At the r²SCAN level, triclinic AlSi2B4O5N4(OH) [P1] shows a formation energy of -2.17 eV/atom.
At the r²SCAN level, monoclinic barium bismuth oxide [C2/m] shows a formation energy of -2.00 eV/atom.